Computed values

GaAgPt2 (space group P4/mmm, tetragonal) was studied in GGA-PBEsol, where its volume per atom equals 15 Å^3/atom.
Within AM05, ordered Zn0.5Mg0.5Se0.25Te0.75 (space group R3m, rhombohedral) is found to have a volume per atom of 29 Å^3/atom.
Within LDA, CuSnBi (space group F-43m) (at 4.5 GPa) is found to have a volume per atom of 22 Å^3/atom.
AuBa2Sb (space group Fm-3m, cubic) was studied in vdW-DF2, where its volume per atom equals 39 Å^3/atom.